DFT results

Within DD-PBE0 on HSE06 geometries, the Ga-vacancy pair (Ga$_{Zr}$–V$_{O}$) in monoclinic ZrO$_{2}$ (charge 0, spin 1/2, on the O site with 3 Zr at a mean 2.09 Å, about C1 symmetry, nucleus: Zr with 6 O at 2.04 to 2.28 Å, 3.48 Å from the atom with the most spin) (remark: hardly checked against measurements for such a metal; this charge is never the stable one; much of the isotropic part may be the PAW potential's error; the isotropic part is numerically unsure by about 3 MHz; the orbital term is left out, and may be large; the isotropic part lacks core polarization) is found to have an a$_{iso}$(⁹¹Zr) of -43.8 MHz.